formula, space group, case, method, result
FeCoB2, "Pmn21, #31", ε_biax = +1.5% in the (010) plane, PBEsol, N(E) within ~0.2 eV of E_F 0.661 states/eV per atom; spin polarization around the Fermi energy -75.92 %; maximum atom-resolved spin moment 1.097 μB; energy difference ΔE with respect to the unstrained lattice 4.670 meV/atom; average in-plane stress (tensile positive) 6.634 GPa
RhCoPt2, "C2/m, #12", -, r2SCAN, N(E) within ~0.2 eV of E_F 0.923 states/eV per atom; Fermi-surface average of v_F 3.950 10⁵ m/s; spin polarization around the Fermi energy -33.19 %; maximum atom-resolved spin moment 2.226 μB